compound, system, theory, remark, result
reaction Al(Me-amd)I2* → AlI2* + Me-amd* on Al/Cu-terminated θ-CuAl2(101), "Me-amd: N,N'-dimethylacetamidinate", harmonic transition-state theory on rev-vdW-DF2, this method missed its lab check on barriers; a lower minimum than the products' lies just after the saddle, "log₁₀(k_−1/s⁻¹), reverse step, per site with θ = 1 for each reacting adsorbate, T = 300 °C 13.1"
surface reaction HCOOH* → HCO* + OH* on the (0001) facet of Ru precovered with 0.6 p-cymene nm⁻², "1.59 nm² cell, cymene: p-cymene", harmonic transition-state theory on rev-vdW-DF2, this method missed its lab check on clean surfaces' barriers; an adsorbed state may be short-lived, "log₁₀(k_−1/s⁻¹), reverse step, per site with θ = 1 for each reacting adsorbate, T = 300 °C 5.7"
SiF₃CH₃(ads) → CH₃(ads) + SiF₃(ads) on Pt(111), -, harmonic transition-state theory on RPBE//rev-vdW-DF2, -, "log₁₀(k_−1/s⁻¹), reverse step, per site with θ = 1 for each reacting adsorbate, T = 300 °C -6.7; log10 of the reactive sticking coefficient at 300 °C -20.7"
elementary step *H₂O + *O → 2 *OH over Ir(100), -, harmonic transition-state theory on RPBE//rev-vdW-DF2, a lower minimum than the products' lies just after the saddle, "log₁₀(k_−1/s⁻¹), reverse step, per site with θ = 1 for each reacting adsorbate, T = 300 °C 11.2"
N₂* dissociation into 2 N* on the Si/Ti-terminated Ti₅Si₃(0001) surface, -, harmonic transition-state theory on rev-vdW-DF2, this method missed its lab check on barriers; the program warned about an electronic state; an adsorbed atom has sunk below the surface, "log₁₀(k_−1/s⁻¹), reverse step, per site with θ = 1 for each reacting adsorbate, T = 300 °C -47.2"
SiHCl₂–Cl bond-breaking step SiHCl₃* → SiHCl₂* + Cl* on Si-terminated t-MoSi₂(112) with 1.8 C₆H₆ nm⁻² preadsorbed, in-plane cell area 1.65 nm², harmonic transition-state theory on r2SCAN+rVV10//rev-vdW-DF2, the same calculation in rev-vdW-DF2 missed its lab check on clean surfaces' barriers; an adsorbed state may be short-lived; a lower path may have been missed; the saddle is mainly another motion than the bond's breaking, "log₁₀(k_−1/s⁻¹), reverse step, per site with θ = 1 for each reacting adsorbate, T = 300 °C -0.8"
the reaction SiH3Cl* → SiH2Cl* + H* on Ni-terminated δ-Ni2Si(100) (axes b < a < c) precovered with 2.9 PF3 per nm², 1.05 nm² cell, harmonic transition-state theory on optB88-vdW//rev-vdW-DF2, "the same calculation in rev-vdW-DF2 missed its lab check on clean surfaces' barriers; the layer rearranges into a higher form than its reference, and a lower one may exist", "log₁₀(k_−1/s⁻¹), reverse step, per site with θ = 1 for each reacting adsorbate, T = 300 °C 11.0"
decomposition of surface-bound CH₃OH to surface-bound CH₂OH and H on Mo(110) with 12.5 coadsorbed CO per nm², in-plane cell area 1.12 nm², harmonic transition-state theory on RPBE//rev-vdW-DF2, -, "log₁₀(k_−1/s⁻¹), reverse step, per site with θ = 1 for each reacting adsorbate, T = 300 °C 8.0; log10(s_r) at 300 °C, with s_r the reactive sticking coefficient without blocking by the layer -26.9"
Rh(cod)(Cp)* + O* → Rh(cyclo[CH₂CH₂CHCHCH₂CHCHCH])(Cp)* + OH* on Rh(100), "cod: 1,5-cyclooctadiene", harmonic transition-state theory on r2SCAN+rVV10//rev-vdW-DF2, "the same calculation in rev-vdW-DF2 missed its lab check on barriers; an adsorbate's ring lies on the surface, and has nearly left its metal; a lower path, on which other bonds change too, may exist", "log₁₀(k_−1/s⁻¹), reverse step, per site with θ = 1 for each reacting adsorbate, T = 300 °C -18.7"
reaction Ti(cyclo[CCHCHCHCH])(CH3)2(Cp)* → Ti(CH3)2(Cp)* + cyclo[CCHCHCHCH]* on Si/Ti-terminated C54-TiSi2(131) (axes a < b < c), -, harmonic transition-state theory on RPBE//rev-vdW-DF2, -, "log₁₀(k_−1/s⁻¹), reverse step, per site with θ = 1 for each reacting adsorbate, T = 300 °C -10.9"
reaction H2* + Cl* → HCl* + H* on Si-terminated PtSi(011) (axes b < a < c) precovered with 6.3 Cl per nm², in-plane cell area 1.58 nm², harmonic transition-state theory on r2SCAN+rVV10//rev-vdW-DF2, the same calculation in rev-vdW-DF2 missed its lab check on clean surfaces' barriers; the surface itself rearranges, "log₁₀(k_−1/s⁻¹), reverse step, per site with θ = 1 for each reacting adsorbate, T = 300 °C 5.0"
Si₂H₆* + Cl* → SiH₃SiH₂* + HCl* over the Ni/Si-terminated (111) face of NiSi at an initial Cl coverage of 6.9 nm⁻², in-plane cell area 1.16 nm², harmonic transition-state theory on optB88-vdW//rev-vdW-DF2, the same calculation in rev-vdW-DF2 missed its lab check on clean surfaces' barriers; the surface itself rearranges, "log₁₀(k_−1/s⁻¹), reverse step, per site with θ = 1 for each reacting adsorbate, T = 300 °C 1.5"
SiH₄* + Cl* -> SiH₃* + HCl* on Co/Si-terminated CoSi₂ (110), -, harmonic transition-state theory on RPBE//rev-vdW-DF2, "only an estimate, as no saddle converged; a reactant or product has no intact minimum", "log₁₀(k_−1/s⁻¹), reverse step, per site with θ = 1 for each reacting adsorbate, T = 300 °C 6.6"
reaction ZrCl₂* + H* → ZrCl* + HCl* on Al-terminated D023-ZrAl₃(110), -, harmonic transition-state theory on rev-vdW-DF2, this method missed its lab check on barriers, "log₁₀(k_−1/s⁻¹), reverse step, per site with θ = 1 for each reacting adsorbate, T = 300 °C 12.0"
SiBr₂* → SiBr* + Br* on the Sc/Si-terminated ScSi(010) surface (lattice constants c < a < b), -, harmonic transition-state theory on RPBE//rev-vdW-DF2, an adsorbate has partly split; no saddle was found on the path, "log₁₀(k_−1/s⁻¹), reverse step, per site with θ = 1 for each reacting adsorbate, T = 300 °C 1.4"
Hf(CH₃)* + H* → Hf* + CH₄* on Si-terminated HfSi(210) (axes b < c < a), -, harmonic transition-state theory on rev-vdW-DF2, "this method missed its lab check on barriers; the saddle is only one stage's, and another may be higher; DFT didn't follow the whole path", "log₁₀(k_−1/s⁻¹), reverse step, per site with θ = 1 for each reacting adsorbate, T = 300 °C 10.6"